DFT results

tetragonal Rh3 Sn1 (space group I4/mmm, #139), ε_biax = -3% in the (100) plane, all other strains zero by r2SCAN+SOC → density of states within about 0.2 eV of the Fermi energy 1.194 states/eV per atom, mean carrier speed at the Fermi energy 2.135 10⁵ m/s
trigonal Te2 V1 (space group P-3m1, #164), +3.6% [1-100]/[0001] shear strain by rVV10 → density of states within about 0.2 eV of the Fermi energy 0.879 states/eV per atom, mean carrier speed at the Fermi energy 1.862 10⁵ m/s, spin polarisation near the Fermi level 74.33 %, largest on-site spin moment 1.358 Bohr magnetons, E_strain 1.603 meV atom⁻¹, shear component of the stress tensor 0.514 GPa
tetragonal Mo1 Sb1 Ti2 (space group P4/mmm, #123) by rSCAN → density of states within about 0.2 eV of the Fermi energy 0.744 states/eV per atom, mean carrier speed at the Fermi energy 3.419 10⁵ m/s
ZrCdAg2 (space group I-4m2) by GGA-PBEsol → density of states within about 0.2 eV of the Fermi energy 0.408 states/eV per atom, mean carrier speed at the Fermi energy 4.920 10⁵ m/s, VRH shear modulus G 32.82 GPa, Hill Young's modulus EH 90.00 GPa, orientationally averaged unscreened plasma frequency 3.889 eV, ρ0λ averaged over transport directions 17.42 10⁻¹⁶ Ω m²
monoclinic As2 Au1 Ge1 (space group C2/m, #12), under 5 GPa by HSE → density of states within about 0.2 eV of the Fermi energy 0.256 states/eV per atom, mean carrier speed at the Fermi energy 10.61 10⁵ m/s
hexagonal Ge1 Ti1 (space group P-6m2, #187) by rev-vdW-DF2+SOC → density of states within about 0.2 eV of the Fermi energy 0.686 states/eV per atom, largest on-site spin moment 0.940 Bohr magnetons, maximum absolute site-resolved orbital moment m_orb 0.020 Bohr magnetons
SrLa (space group P-3m1), on the lattice of CaLa by WC → density of states within about 0.2 eV of the Fermi energy 1.345 states/eV per atom
monoclinic C1 Ge2 Si4 Sn1 (space group Pm, #6), biaxial ε∥ = +2%, (001) plane by optPBE-vdW → density of states within about 0.2 eV of the Fermi energy 0.121 states/eV per atom, E_strain 8.166 meV atom⁻¹, average in-plane normal stress (+ tensile, − compressive) 3.167 GPa
rhombohedral Au1 In1 Sb1 (space group R-3m, #166) by WC → density of states within about 0.2 eV of the Fermi energy 0.401 states/eV per atom
tetragonal Ca1 Ge1 H1 Zn1 (space group P4/nmm, #129), constrained to the CaNiGeH lattice by SCAN → density of states within about 0.2 eV of the Fermi energy 0.239 states/eV per atom
trigonal S2 Se2 Ta1 W1 (space group P3m1, #156) by LDA → density of states within about 0.2 eV of the Fermi energy 0.442 states/eV per atom
rhombohedral Mg1 P3 (space group R-3m, #166), constrained to the AlP3 lattice by HSE → density of states within about 0.2 eV of the Fermi energy 0.255 states/eV per atom